Relaxed structures from a DFT study of Cu substituting for Al at the Σ5 (210)[001] symmetric tilt grain boundary in CsCl-type RuAl

They can include metastable forms and reference structures, such as a clean host or a free molecule. Learned potentials proposed many of the starting structures, and made any amorphous part.

A periodic cell (Al101CuRu102), relaxed in r2SCAN with the first 36 atoms held:
204
Lattice="8.9491 0 0 0 13.3405 0 0 0 23.1187" pbc="T T T"
Al 1.492 8.792 0.239
Al 4.475 8.792 0.239
Al 7.458 8.792 0.239
Ru 0 10.866 0.193
Ru 2.983 10.866 0.193
Ru 5.966 10.866 0.193
Al 1.492 2.019 0.323
Al 4.475 2.019 0.323
Al 7.458 2.019 0.323
Ru 0 4.009 0.529
Ru 2.983 4.009 0.529
Ru 5.966 4.009 0.529
Al 1.492 5.805 1.626
Al 4.475 5.805 1.626
Al 7.458 5.805 1.626
Al 1.492 12.457 1.63
Al 4.475 12.457 1.63
Al 7.458 12.457 1.63
Ru 0 7.885 1.984
Ru 2.983 7.885 1.984
Ru 5.966 7.885 1.984
Al 1.492 3.628 21.249
Al 4.475 3.628 21.249
Al 7.458 3.628 21.249
Ru 0 8.159 21.508
Ru 2.983 8.159 21.508
Ru 5.966 8.159 21.508
Ru 0 1.497 21.608
Ru 2.983 1.497 21.608
Ru 5.966 1.497 21.608
Al 1.492 12.789 22.153
Al 4.475 12.789 22.153
Al 7.458 12.789 22.153
Ru 1.492 6.187 22.344
Ru 4.475 6.187 22.344
Ru 7.458 6.187 22.344
Ru 0 1.169 2.053
Ru 2.983 1.169 2.053
Ru 5.966 1.168 2.051
Al 1.492 3.218 2.716
Al 4.478 3.218 2.717
Al 7.455 3.218 2.717
Al 1.492 9.861 2.742
Al 4.475 9.861 2.739
Al 7.458 9.861 2.74
Ru 0 5.165 3.469
Ru 2.984 5.165 3.469
Ru 5.966 5.166 3.47
Ru 0 11.8 3.465
Ru 2.984 11.8 3.465
Ru 5.966 11.799 3.464
Al 1.492 0.496 4.093
Al 4.476 0.496 4.092
Al 7.456 0.496 4.092
Al 1.492 7.202 4.059
Al 4.475 7.201 4.058
Al 7.458 7.201 4.058
Ru 2.987 2.491 4.71
Ru 5.966 2.49 4.718
Ru 8.946 2.491 4.71
Ru 2.986 9.169 4.726
Ru 5.966 9.17 4.724
Ru 8.948 9.169 4.726
Al 1.492 4.456 5.458
Al 4.472 4.454 5.462
Al 7.46 4.455 5.462
Al 1.492 11.107 5.518
Al 4.476 11.109 5.521
Al 7.458 11.109 5.52
Ru 0.001 6.502 6.053
Ru 2.982 6.501 6.053
Ru 5.966 6.502 6.052
Ru 2.988 13.136 6.074
Ru 5.967 13.138 6.075
Ru 8.945 13.136 6.074
Al 1.492 1.816 6.687
Al 4.472 1.814 6.72
Al 7.461 1.814 6.72
Al 1.492 8.493 6.698
Al 4.478 8.492 6.701
Al 7.454 8.492 6.7
Ru 0.009 3.78 7.461
Ru 2.974 3.78 7.461
Ru 5.966 3.793 7.453
Ru 2.988 10.394 7.557
Ru 5.966 10.403 7.554
Ru 8.944 10.394 7.557
Al 1.491 5.825 7.967
Al 4.472 5.825 7.962
Al 7.461 5.825 7.962
Al 1.492 12.467 8.014
Al 4.485 12.49 8.03
Al 7.447 12.49 8.031
Ru 0.043 1.144 8.731
Ru 2.941 1.144 8.731
Ru 5.966 1.173 8.75
Ru 2.985 7.794 8.801
Ru 5.966 7.796 8.809
Ru 8.947 7.795 8.802
Al 4.458 3.075 9.479
Al 7.476 3.075 9.479
Al 1.492 3.046 9.561
Al 1.492 9.723 9.683
Al 4.479 9.73 9.689
Al 7.454 9.73 9.689
Ru 2.986 5.186 9.939
Ru 5.967 5.187 9.935
Ru 8.948 5.186 9.94
Ru 0.005 11.859 10.01
Ru 2.979 11.86 10.01
Ru 5.967 11.868 10.056
Al 4.432 0.576 10.607
Al 7.502 0.576 10.607
Cu 1.492 0.54 10.774
Ru 1.492 7.168 10.781
Ru 4.466 7.159 10.785
Ru 7.465 7.159 10.785
Ru 5.966 2.474 11.756
Al 1.492 4.625 11.802
Al 4.494 4.584 11.797
Al 7.439 4.584 11.797
Ru 2.986 2.58 11.88
Ru 8.946 2.58 11.88
Al 4.454 11.348 11.874
Al 7.479 11.348 11.874
Al 1.492 11.375 11.866
Ru 0.008 9.352 12.082
Ru 2.975 9.352 12.083
Ru 5.966 9.36 12.076
Al 1.491 0.874 13.149
Al 4.472 0.885 13.198
Al 7.46 0.885 13.198
Al 1.492 7.546 13.185
Al 4.477 7.558 13.182
Al 7.455 7.558 13.182
Ru 2.993 5.478 13.548
Ru 8.939 5.478 13.548
Ru 5.966 5.478 13.558
Ru 0.003 12.173 13.629
Ru 2.98 12.173 13.629
Ru 5.966 12.181 13.604
Al 1.492 3.469 14.237
Al 4.463 3.472 14.261
Al 7.47 3.472 14.261
Al 1.492 10.127 14.266
Al 4.477 10.133 14.269
Al 7.455 10.133 14.269
Ru 0.007 1.54 15.021
Ru 2.975 1.54 15.021
Ru 5.966 1.547 15.03
Ru -0.001 8.182 15.024
Ru 2.984 8.182 15.024
Ru 5.966 8.185 15.026
Al 1.492 6.144 15.609
Al 4.473 6.145 15.618
Al 7.46 6.145 15.618
Al 1.491 12.855 15.662
Al 4.475 12.852 15.658
Al 7.457 12.852 15.658
Ru 0.005 4.168 16.265
Ru 2.979 4.168 16.265
Ru 5.967 4.168 16.263
Ru 0 10.853 16.267
Ru 2.983 10.853 16.267
Ru 5.966 10.855 16.266
Al 1.492 8.884 17.008
Al 4.474 8.884 17.01
Al 7.459 8.884 17.01
Al 1.492 2.229 17.079
Al 4.471 2.232 17.078
Al 7.462 2.232 17.078
Ru -0.001 0.207 17.642
Ru 2.983 0.208 17.642
Ru 5.966 0.21 17.639
Ru 0.002 6.833 17.609
Ru 2.982 6.833 17.609
Ru 5.967 6.835 17.61
Al 4.475 4.842 18.249
Al 7.458 4.842 18.249
Al 1.492 4.843 18.253
Al 1.492 11.522 18.26
Al 4.475 11.522 18.26
Al 7.457 11.522 18.26
Ru 0.001 9.544 18.998
Ru 2.983 9.544 18.999
Ru 5.966 9.544 18.998
Ru 0 2.944 19.11
Ru 2.984 2.944 19.11
Ru 5.967 2.944 19.109
Al 1.492 7.518 19.525
Al 4.474 7.518 19.525
Al 7.458 7.518 19.525
Al 1.492 0.861 19.599
Al 4.475 0.861 19.598
Al 7.457 0.861 19.598
Ru 0 12.173 20.286
Ru 2.983 12.173 20.286
Ru 5.966 12.174 20.285
Ru 0 5.552 20.361
Ru 2.983 5.552 20.361
Ru 5.966 5.552 20.36
Al 1.492 10.256 21.021
Al 4.475 10.256 21.021
Al 7.458 10.256 21.021

A periodic cell (Al101CuRu102), relaxed in r2SCAN with the first 36 atoms held:
204
Lattice="8.9491 0 0 0 13.3405 0 0 0 23.1187" pbc="T T T"
Al 1.492 8.792 0.239
Al 4.475 8.792 0.239
Al 7.458 8.792 0.239
Ru 0 10.866 0.193
Ru 2.983 10.866 0.193
Ru 5.966 10.866 0.193
Al 1.492 2.019 0.323
Al 4.475 2.019 0.323
Al 7.458 2.019 0.323
Ru 0 4.009 0.529
Ru 2.983 4.009 0.529
Ru 5.966 4.009 0.529
Al 1.492 5.805 1.626
Al 4.475 5.805 1.626
Al 7.458 5.805 1.626
Al 1.492 12.457 1.63
Al 4.475 12.457 1.63
Al 7.458 12.457 1.63
Ru 0 7.885 1.984
Ru 2.983 7.885 1.984
Ru 5.966 7.885 1.984
Al 1.492 3.628 21.249
Al 4.475 3.628 21.249
Al 7.458 3.628 21.249
Ru 0 8.159 21.508
Ru 2.983 8.159 21.508
Ru 5.966 8.159 21.508
Ru 0 1.497 21.608
Ru 2.983 1.497 21.608
Ru 5.966 1.497 21.608
Al 1.492 12.789 22.153
Al 4.475 12.789 22.153
Al 7.458 12.789 22.153
Ru 1.492 6.187 22.344
Ru 4.475 6.187 22.344
Ru 7.458 6.187 22.344
Ru 0 1.169 2.054
Ru 2.983 1.169 2.054
Ru 5.966 1.169 2.054
Al 1.492 3.219 2.717
Al 4.475 3.219 2.717
Al 7.457 3.219 2.717
Al 1.492 9.864 2.736
Al 4.475 9.864 2.736
Al 7.458 9.864 2.736
Ru 0 5.168 3.467
Ru 2.983 5.168 3.467
Ru 5.966 5.168 3.467
Ru 0 11.801 3.465
Ru 2.983 11.801 3.465
Ru 5.966 11.802 3.465
Al 1.492 0.497 4.097
Al 4.475 0.497 4.097
Al 7.458 0.497 4.097
Al 1.492 7.206 4.057
Al 4.474 7.206 4.058
Al 7.458 7.206 4.058
Ru 0 2.493 4.713
Ru 2.984 2.493 4.713
Ru 5.966 2.493 4.714
Ru 0.001 9.176 4.722
Ru 2.983 9.176 4.722
Ru 5.967 9.176 4.723
Al 1.492 4.463 5.453
Al 4.475 4.463 5.454
Al 7.457 4.463 5.454
Al 1.492 11.117 5.523
Al 4.476 11.117 5.523
Al 7.457 11.117 5.523
Ru 0.001 6.512 6.051
Ru 2.982 6.512 6.051
Ru 5.966 6.513 6.05
Ru 0 13.14 6.082
Ru 2.984 13.14 6.082
Ru 5.967 13.141 6.084
Al 1.492 1.822 6.71
Al 4.47 1.822 6.714
Al 7.463 1.822 6.714
Al 1.492 8.503 6.7
Al 4.474 8.503 6.698
Al 7.458 8.503 6.698
Ru 0.001 3.802 7.444
Ru 2.982 3.802 7.444
Ru 5.966 3.802 7.446
Ru -0.001 10.407 7.552
Ru 2.984 10.408 7.552
Ru 5.966 10.407 7.556
Al 1.492 5.833 7.969
Al 4.474 5.833 7.962
Al 7.458 5.833 7.962
Al 1.492 12.491 8.042
Al 4.476 12.491 8.045
Al 7.457 12.491 8.045
Ru 0.011 1.167 8.745
Ru 2.972 1.168 8.745
Ru 5.966 1.175 8.734
Ru 2.985 7.803 8.801
Ru 5.966 7.801 8.8
Ru 8.947 7.803 8.801
Al 1.492 3.096 9.472
Al 4.468 3.089 9.47
Al 7.465 3.089 9.47
Al 1.492 9.729 9.687
Al 4.475 9.731 9.69
Al 7.457 9.731 9.69
Ru 2.993 5.2 9.944
Ru 5.967 5.193 9.941
Ru 8.94 5.2 9.944
Ru 0.005 11.851 10.048
Ru 2.979 11.851 10.049
Ru 5.966 11.854 10.062
Al 4.472 0.564 10.604
Al 7.461 0.564 10.604
Al 1.492 0.572 10.683
Ru 1.491 7.175 10.778
Ru 4.48 7.169 10.781
Ru 7.45 7.169 10.781
Ru 0.002 2.543 11.706
Ru 2.98 2.543 11.706
Ru 5.966 2.47 11.775
Al 1.492 4.602 11.787
Al 4.486 4.564 11.799
Al 7.447 4.564 11.799
Al 1.492 11.343 11.897
Al 4.457 11.343 11.895
Al 7.475 11.343 11.895
Ru 0.003 9.335 12.091
Ru 2.98 9.335 12.091
Ru 5.966 9.351 12.087
Cu 1.492 0.864 13.081
Al 4.411 0.9 13.192
Al 7.52 0.9 13.192
Al 1.492 7.532 13.187
Al 4.479 7.54 13.185
Al 7.454 7.54 13.185
Ru 2.987 5.458 13.548
Ru 8.946 5.458 13.548
Ru 5.966 5.459 13.555
Ru 0.007 12.168 13.645
Ru 2.976 12.168 13.645
Ru 5.966 12.202 13.604
Al 1.492 3.44 14.216
Al 4.467 3.462 14.282
Al 7.466 3.462 14.282
Al 1.492 10.113 14.276
Al 4.485 10.127 14.271
Al 7.447 10.127 14.271
Ru 5.966 1.538 15.007
Ru 2.985 8.173 15.025
Ru 5.966 8.174 15.027
Ru 8.948 8.173 15.025
Ru 0.037 1.525 15.052
Ru 2.946 1.526 15.052
Al 1.492 6.132 15.613
Al 4.471 6.134 15.618
Al 7.462 6.135 15.618
Al 1.492 12.833 15.658
Al 4.481 12.849 15.659
Al 7.451 12.849 15.659
Ru 0.006 4.152 16.266
Ru 2.978 4.151 16.266
Ru 5.967 4.167 16.272
Ru 2.986 10.844 16.265
Ru 5.966 10.85 16.265
Ru 8.947 10.844 16.265
Al 1.492 8.874 17.009
Al 4.476 8.875 17.01
Al 7.457 8.875 17.01
Al 1.492 2.231 17.11
Al 4.481 2.225 17.074
Al 7.452 2.225 17.073
Ru 2.985 0.205 17.639
Ru 5.966 0.203 17.642
Ru 8.947 0.205 17.639
Ru 0.002 6.824 17.609
Ru 2.982 6.824 17.609
Ru 5.967 6.827 17.611
Al 1.492 4.837 18.255
Al 4.473 4.837 18.253
Al 7.46 4.837 18.253
Al 1.492 11.516 18.262
Al 4.474 11.518 18.259
Al 7.458 11.518 18.259
Ru 0 9.539 18.996
Ru 2.984 9.539 18.996
Ru 5.967 9.541 18.997
Ru 2.987 2.939 19.114
Ru 5.967 2.94 19.109
Ru 8.946 2.939 19.114
Al 1.492 7.516 19.525
Al 4.476 7.515 19.525
Al 7.457 7.515 19.525
Al 1.492 0.857 19.6
Al 4.476 0.858 19.599
Al 7.457 0.858 19.599
Ru 0 12.172 20.284
Ru 2.984 12.172 20.284
Ru 5.966 12.172 20.285
Ru 0.001 5.551 20.361
Ru 2.983 5.552 20.361
Ru 5.966 5.551 20.362
Al 1.492 10.255 21.018
Al 4.475 10.255 21.02
Al 7.458 10.255 21.02

A periodic cell (Al101CuRu102), relaxed in r2SCAN with the first 36 atoms held:
204
Lattice="8.9491 0 0 0 13.3405 0 0 0 23.1187" pbc="T T T"
Al 1.492 8.792 0.239
Al 4.475 8.792 0.239
Al 7.458 8.792 0.239
Ru 0 10.866 0.193
Ru 2.983 10.866 0.193
Ru 5.966 10.866 0.193
Al 1.492 2.019 0.323
Al 4.475 2.019 0.323
Al 7.458 2.019 0.323
Ru 0 4.009 0.529
Ru 2.983 4.009 0.529
Ru 5.966 4.009 0.529
Al 1.492 5.805 1.626
Al 4.475 5.805 1.626
Al 7.458 5.805 1.626
Al 1.492 12.457 1.63
Al 4.475 12.457 1.63
Al 7.458 12.457 1.63
Ru 0 7.885 1.984
Ru 2.983 7.885 1.984
Ru 5.966 7.885 1.984
Al 1.492 3.628 21.249
Al 4.475 3.628 21.249
Al 7.458 3.628 21.249
Ru 0 8.159 21.508
Ru 2.983 8.159 21.508
Ru 5.966 8.159 21.508
Ru 0 1.497 21.608
Ru 2.983 1.497 21.608
Ru 5.966 1.497 21.608
Al 1.492 12.789 22.153
Al 4.475 12.789 22.153
Al 7.458 12.789 22.153
Ru 1.492 6.187 22.344
Ru 4.475 6.187 22.344
Ru 7.458 6.187 22.344
Ru 0 1.17 2.053
Ru 2.983 1.17 2.053
Ru 5.966 1.17 2.052
Al 1.492 3.222 2.715
Al 4.475 3.222 2.715
Al 7.458 3.221 2.716
Al 1.492 9.864 2.736
Al 4.474 9.866 2.733
Al 7.458 9.866 2.733
Ru 0.001 5.172 3.469
Ru 2.983 5.172 3.469
Ru 5.966 5.171 3.466
Ru 0.001 11.803 3.464
Ru 2.983 11.803 3.464
Ru 5.966 11.802 3.463
Al 1.492 0.499 4.096
Al 4.476 0.5 4.093
Al 7.457 0.5 4.093
Al 1.492 7.207 4.059
Al 4.476 7.208 4.057
Al 7.457 7.208 4.057
Ru 0 2.495 4.709
Ru 2.983 2.495 4.71
Ru 5.966 2.497 4.71
Ru 2.985 9.18 4.722
Ru 5.966 9.18 4.718
Ru 8.947 9.181 4.722
Al 1.492 4.465 5.454
Al 4.475 4.466 5.452
Al 7.457 4.466 5.453
Al 1.492 11.121 5.524
Al 4.473 11.121 5.522
Al 7.46 11.121 5.521
Ru 2.986 6.513 6.052
Ru 5.966 6.515 6.052
Ru 8.945 6.513 6.053
Ru 2.987 13.144 6.077
Ru 5.966 13.145 6.077
Ru 8.946 13.144 6.077
Al 1.492 1.83 6.705
Al 4.474 1.829 6.703
Al 7.459 1.83 6.703
Al 1.492 8.503 6.684
Al 4.476 8.509 6.691
Al 7.457 8.509 6.692
Ru 2.986 3.806 7.446
Ru 5.966 3.807 7.445
Ru 8.946 3.806 7.447
Ru 5.966 10.411 7.539
Ru 0.01 10.408 7.575
Ru 2.973 10.407 7.576
Al 1.492 5.823 7.962
Al 4.475 5.83 7.968
Al 7.457 5.829 7.968
Al 1.492 12.512 8.026
Al 4.485 12.496 8.037
Al 7.447 12.496 8.037
Ru 2.986 1.185 8.734
Ru 5.966 1.184 8.732
Ru 8.947 1.185 8.734
Ru 0.019 7.809 8.783
Ru 2.964 7.81 8.782
Ru 5.966 7.793 8.789
Al 1.491 3.106 9.469
Al 4.473 3.104 9.471
Al 7.46 3.104 9.471
Cu 1.491 9.704 9.721
Al 4.465 9.726 9.662
Al 7.468 9.726 9.662
Ru 0.002 5.216 9.956
Ru 2.983 5.215 9.956
Ru 5.967 5.205 9.959
Ru 0.003 11.862 10.018
Ru 2.98 11.862 10.018
Ru 5.966 11.848 10.061
Al 1.492 0.561 10.6
Al 4.475 0.555 10.598
Al 7.458 0.555 10.598
Ru 1.493 7.243 10.747
Ru 4.474 7.206 10.771
Ru 7.456 7.206 10.771
Ru 0.001 2.486 11.766
Ru 2.982 2.486 11.766
Ru 5.966 2.481 11.768
Al 1.492 4.572 11.802
Al 4.472 4.56 11.801
Al 7.461 4.56 11.801
Al 1.492 11.261 11.839
Al 4.449 11.299 11.87
Al 7.483 11.299 11.87
Ru 0.01 9.267 12.114
Ru 2.973 9.267 12.114
Ru 5.966 9.318 12.102
Al 1.491 0.87 13.189
Al 4.471 0.862 13.188
Al 7.461 0.862 13.188
Al 1.492 7.481 13.204
Al 4.486 7.51 13.196
Al 7.447 7.51 13.196
Ru 2.987 5.437 13.563
Ru 5.966 5.441 13.552
Ru 8.946 5.437 13.563
Ru 0.012 12.149 13.598
Ru 2.971 12.15 13.598
Ru 5.966 12.153 13.589
Al 1.492 3.458 14.287
Al 4.479 3.456 14.288
Al 7.454 3.455 14.288
Al 1.492 10.103 14.277
Al 4.476 10.112 14.274
Al 7.456 10.112 14.274
Ru -0.001 1.525 15.024
Ru 2.983 1.526 15.023
Ru 5.966 1.522 15.021
Ru 2.987 8.16 15.028
Ru 5.966 8.163 15.034
Ru 8.945 8.16 15.028
Al 1.492 6.127 15.631
Al 4.476 6.126 15.628
Al 7.456 6.126 15.628
Al 4.475 12.827 15.643
Al 7.458 12.827 15.643
Al 1.492 12.832 15.652
Ru 0 4.154 16.281
Ru 2.984 4.154 16.281
Ru 5.966 4.156 16.281
Ru 0 10.839 16.264
Ru 2.983 10.839 16.264
Ru 5.966 10.838 16.265
Al 1.492 8.868 17.008
Al 4.473 8.871 17.014
Al 7.46 8.871 17.014
Al 1.492 2.218 17.083
Al 4.476 2.219 17.081
Al 7.457 2.219 17.081
Ru 2.984 0.196 17.635
Ru 5.966 0.195 17.633
Ru 8.948 0.196 17.634
Ru 0 6.824 17.616
Ru 2.984 6.824 17.616
Ru 5.966 6.824 17.616
Al 1.492 4.834 18.262
Al 4.475 4.833 18.262
Al 7.458 4.833 18.262
Al 1.492 11.515 18.258
Al 4.474 11.514 18.258
Al 7.458 11.514 18.258
Ru 0.001 9.539 18.998
Ru 2.982 9.539 18.998
Ru 5.967 9.539 18.999
Ru 0.001 2.934 19.113
Ru 2.984 2.934 19.113
Ru 5.967 2.933 19.113
Al 1.492 7.513 19.528
Al 4.475 7.514 19.528
Al 7.458 7.514 19.528
Al 1.492 0.852 19.595
Al 4.476 0.852 19.596
Al 7.457 0.852 19.596
Ru 0.001 12.169 20.285
Ru 2.983 12.17 20.285
Ru 5.967 12.169 20.286
Ru 0 5.549 20.364
Ru 2.983 5.549 20.364
Ru 5.966 5.55 20.363
Al 1.492 10.255 21.021
Al 4.474 10.255 21.021
Al 7.458 10.255 21.021

A periodic cell (Al101CuRu102), relaxed in r2SCAN with the first 36 atoms held:
204
Lattice="8.9491 0 0 0 13.3405 0 0 0 23.1187" pbc="T T T"
Al 1.492 8.792 0.239
Al 4.475 8.792 0.239
Al 7.458 8.792 0.239
Ru 0 10.866 0.193
Ru 2.983 10.866 0.193
Ru 5.966 10.866 0.193
Al 1.492 2.019 0.323
Al 4.475 2.019 0.323
Al 7.458 2.019 0.323
Ru 0 4.009 0.529
Ru 2.983 4.009 0.529
Ru 5.966 4.009 0.529
Al 1.492 5.805 1.626
Al 4.475 5.805 1.626
Al 7.458 5.805 1.626
Al 1.492 12.457 1.63
Al 4.475 12.457 1.63
Al 7.458 12.457 1.63
Ru 0 7.885 1.984
Ru 2.983 7.885 1.984
Ru 5.966 7.885 1.984
Al 1.492 3.628 21.249
Al 4.475 3.628 21.249
Al 7.458 3.628 21.249
Ru 0 8.159 21.508
Ru 2.983 8.159 21.508
Ru 5.966 8.159 21.508
Ru 0 1.497 21.608
Ru 2.983 1.497 21.608
Ru 5.966 1.497 21.608
Al 1.492 12.789 22.153
Al 4.475 12.789 22.153
Al 7.458 12.789 22.153
Ru 1.492 6.187 22.344
Ru 4.475 6.187 22.344
Ru 7.458 6.187 22.344
Ru 0 1.171 2.055
Ru 2.983 1.171 2.055
Ru 5.966 1.168 2.05
Al 1.492 3.221 2.716
Al 4.476 3.222 2.712
Al 7.456 3.222 2.712
Al 1.492 9.861 2.741
Al 4.475 9.862 2.738
Al 7.457 9.862 2.739
Ru 0 5.169 3.469
Ru 2.983 5.169 3.469
Ru 5.966 5.169 3.47
Ru 0.001 11.801 3.466
Ru 2.983 11.801 3.466
Ru 5.966 11.8 3.464
Al 1.491 0.5 4.094
Al 4.476 0.498 4.093
Al 7.456 0.498 4.093
Al 1.492 7.207 4.059
Al 4.475 7.207 4.054
Al 7.458 7.207 4.054
Ru 2.988 2.499 4.709
Ru 5.966 2.498 4.706
Ru 8.944 2.499 4.709
Ru 2.986 9.173 4.726
Ru 5.966 9.175 4.726
Ru 8.948 9.173 4.726
Al 1.492 4.466 5.457
Al 4.47 4.463 5.463
Al 7.463 4.462 5.463
Al 1.492 11.114 5.522
Al 4.478 11.115 5.523
Al 7.456 11.115 5.523
Ru 2.987 6.511 6.05
Ru 5.966 6.514 6.046
Ru 8.944 6.511 6.049
Ru 2.987 13.136 6.078
Ru 5.966 13.141 6.079
Ru 8.946 13.137 6.078
Al 1.492 1.817 6.677
Al 4.482 1.832 6.698
Al 7.45 1.832 6.698
Al 1.491 8.502 6.699
Al 4.479 8.503 6.708
Al 7.454 8.503 6.708
Ru 5.966 3.805 7.441
Ru 0.029 3.792 7.484
Ru 2.954 3.792 7.485
Ru -0.001 10.409 7.555
Ru 2.984 10.408 7.555
Ru 5.966 10.411 7.557
Al 4.485 5.837 7.958
Al 7.448 5.836 7.957
Al 1.491 5.857 7.956
Al 1.492 12.486 8.037
Al 4.476 12.49 8.043
Al 7.456 12.49 8.043
Ru 0.006 1.187 8.694
Ru 2.978 1.188 8.694
Ru 5.967 1.173 8.732
Ru 0 7.804 8.805
Ru 2.982 7.804 8.805
Ru 5.966 7.803 8.827
Al 4.476 3.088 9.476
Al 7.458 3.088 9.476
Cu 1.492 3.093 9.566
Al 1.492 9.731 9.688
Al 4.472 9.734 9.69
Al 7.461 9.734 9.689
Ru 2.992 5.194 9.908
Ru 5.967 5.193 9.948
Ru 8.942 5.193 9.908
Ru 0.005 11.871 10.053
Ru 2.979 11.871 10.053
Ru 5.967 11.863 10.059
Al 1.492 0.626 10.581
Al 4.456 0.575 10.592
Al 7.477 0.576 10.593
Ru 4.447 7.149 10.787
Ru 7.483 7.149 10.787
Ru 1.491 7.151 10.783
Ru 5.966 2.483 11.764
Al 1.492 4.547 11.754
Al 4.467 4.562 11.788
Al 7.466 4.561 11.788
Ru 0 2.486 11.855
Ru 2.982 2.487 11.854
Al 1.491 11.342 11.889
Al 4.471 11.335 11.887
Al 7.462 11.335 11.888
Ru 0.004 9.34 12.079
Ru 2.979 9.34 12.078
Ru 5.966 9.348 12.086
Al 1.491 0.852 13.201
Al 4.483 0.865 13.197
Al 7.449 0.865 13.198
Al 1.492 7.542 13.181
Al 4.477 7.539 13.181
Al 7.455 7.539 13.181
Ru 0.006 5.462 13.529
Ru 2.978 5.463 13.53
Ru 5.966 5.455 13.538
Ru 2.985 12.161 13.629
Ru 5.966 12.161 13.625
Ru 8.947 12.161 13.63
Al 1.492 3.457 14.247
Al 4.465 3.465 14.261
Al 7.467 3.465 14.261
Al 1.492 10.116 14.275
Al 4.476 10.114 14.273
Al 7.456 10.114 14.274
Ru 2.986 1.533 15.026
Ru 5.966 1.538 15.033
Ru 8.945 1.533 15.026
Ru 0 8.17 15.023
Ru 2.984 8.17 15.023
Ru 5.966 8.168 15.024
Al 1.492 6.134 15.608
Al 4.473 6.13 15.607
Al 7.46 6.13 15.607
Al 1.491 12.845 15.668
Al 4.475 12.843 15.666
Al 7.457 12.843 15.666
Ru 0.004 4.163 16.263
Ru 2.98 4.163 16.263
Ru 5.967 4.16 16.263
Ru 0 10.844 16.27
Ru 2.983 10.844 16.27
Ru 5.966 10.844 16.27
Al 1.492 8.874 17.009
Al 4.475 8.875 17.009
Al 7.458 8.875 17.009
Al 1.492 2.223 17.077
Al 4.471 2.227 17.082
Al 7.461 2.227 17.083
Ru -0.001 0.202 17.645
Ru 2.983 0.202 17.644
Ru 5.966 0.203 17.643
Ru 0 6.827 17.607
Ru 2.984 6.827 17.607
Ru 5.967 6.827 17.606
Al 4.475 4.838 18.249
Al 7.458 4.838 18.249
Al 1.492 4.84 18.251
Al 1.492 11.516 18.262
Al 4.475 11.516 18.262
Al 7.457 11.516 18.262
Ru 0.001 9.538 18.999
Ru 2.983 9.538 18.999
Ru 5.966 9.538 18.999
Ru 0.002 2.941 19.109
Ru 2.983 2.941 19.109
Ru 5.967 2.941 19.11
Al 1.492 7.513 19.524
Al 4.475 7.513 19.524
Al 7.458 7.513 19.524
Al 1.492 0.858 19.6
Al 4.475 0.859 19.6
Al 7.458 0.859 19.6
Ru 0.001 12.17 20.287
Ru 2.983 12.17 20.287
Ru 5.966 12.171 20.286
Ru 0 5.551 20.36
Ru 2.984 5.551 20.36
Ru 5.966 5.55 20.361
Al 1.492 10.255 21.021
Al 4.475 10.255 21.021
Al 7.458 10.255 21.021
